First-principles data

* the gas-phase ion-pair formation e⁻ + GaCpMe → GaCp⁺ + CH3⁻ + e⁻: CCSD(T)//ωB97X-D3(BJ) (remark: not checked against measurements) thermodynamic threshold energy at 0 K 8.45 eV
* gas-phase ion-pair formation e⁻ + ZnMe(dmp) → ZnMe⁻ + dmp⁺ (rearranged) + e⁻, dmp: 3-dimethylaminopropyl: ωB97M-V//ωB97X-D3(BJ) (remark: not checked against measurements) thermodynamic threshold energy at 0 K 7.47 eV
* gas-phase dissociative ionization e⁻ + InEt2 → InEt⁺ + C2H5 + 2 e⁻: PBE0-D3(BJ)//ωB97X-D3(BJ) (remark: not checked against measurements) thermodynamic threshold energy at 0 K 7.75 eV
* electron-impact ion-pair formation from gas-phase CH3CHFCH3 giving CH3CFCH3⁺ and H⁻, parent molecule: 2-fluoropropane: r2SCAN-D4//ωB97X-D3(BJ) (remark: not checked against measurements) thermodynamic threshold energy at 0 K 10.32 eV
* gas-phase dissociative electron attachment e⁻ + TaCl4(NEt2) → TaCl4 + NEt2⁻: PBE0-D3(BJ)//ωB97X-D3(BJ) (remark: not checked against measurements) thermodynamic threshold energy at 0 K 2.64 eV
* gas-phase DEA reaction NbOCl + e⁻ → NbCl + O⁻: B2GP-PLYP-D3(BJ)//ωB97X-D3(BJ) (remark: not checked against measurements) thermodynamic threshold energy at 0 K 6.35 eV
* gas-phase DEA reaction CrO2H2 + e⁻ → Cr(O)H2 + O⁻: r2SCAN-D4//ωB97X-D3(BJ) (remark: not checked against measurements; the double hybrid and the other functionals disagree) thermodynamic threshold energy at 0 K 3.97 eV
* gas-phase dissociative electron attachment e⁻ + SnMe3(OSiMe3) → SnMe3 + OSiMe3⁻: PBE0-D3(BJ)//ωB97X-D3(BJ) (remark: not checked against measurements) thermodynamic threshold energy at 0 K 1.43 eV
* the gas-phase dissociative ionization e⁻ + NI2 → NI + I⁺ + 2 e⁻: ωB97M-V//ωB97X-D3(BJ) (remark: not checked against measurements) thermodynamic threshold energy at 0 K 11.50 eV
* gas-phase dissociative ionization e⁻ + SnH2(OMe2) → SnH2⁺ (as loosely held pieces) + Me2O + 2 e⁻: ωB97M-V//ωB97X-D3(BJ) (remark: not checked against measurements) thermodynamic threshold energy at 0 K 8.36 eV
* gas-phase DEA reaction TiOCl2 + e⁻ → TiCl2 + O⁻: ωB97M-V//ωB97X-D3(BJ) (remark: not checked against measurements; unsure, as CCSD(T) disagrees) thermodynamic threshold energy at 0 K 4.80 eV
* the gas-phase ion-pair formation e⁻ + IrF2Cl → IrFCl⁺ + F⁻ + e⁻: r2SCAN-D4//ωB97X-D3(BJ) (remark: not checked against measurements) thermodynamic threshold energy at 0 K 10.23 eV